DFT results

* FeIr2Ni in P-6m2: SevenNet-l3i5 (machine-learned potential) elastic stiffness constant C44 70.76 GPa, isotropic Poisson ratio (VRH) 0.367, v_L (polycrystal) 5.241 km s⁻¹, polycrystalline shear wave velocity 2.400 km s⁻¹, θ_D from elastic constants 346.3 K
* ordered Ge0.25Si0.75 in R-3m, #166: MACE-MPA-0 (machine-learned potential) elastic stiffness constant C44 40.40 GPa, isotropic Poisson ratio (VRH) 0.262, theoretical Vickers hardness (H_v, empirical model) 6.939 GPa, v_L (polycrystal) 6.787 km s⁻¹, polycrystalline shear wave velocity 3.854 km s⁻¹, θ_D from elastic constants 462.0 K